- adsorbate-free Cu(100), O atom (bonded to 4 Cu of the surface) of adsorbed atomic O, adsorbed at a surface density of 0.99 × 10¹⁴ per cm²: r²SCAN+rVV10 minimum adsorbate–substrate bond length d(O–Cu) 1.96 Å, longest O–Cu bond length to the surface 1.97 Å, perpendicular height above the outermost heavy atom of the adsorbate-free substrate 0.8 Å